{"compound": "TbO2H2Cl", "space_group": "P2_1/m, no. 11", "method": "r2SCAN shifted to the HSE06 gap", "remark": "4f levels left out", "onset of direct absorption at 1 per μm [eV]": 7.00, "calculated onset above band gap [eV]": 0.78, "onset of direct absorption at 10 per μm [eV]": 7.30, "direct absorption at 589 nm [per μm]": 0.00, "efficiency of an ideal solar cell 0.5 μm thick by direct absorption [%]": 0.0}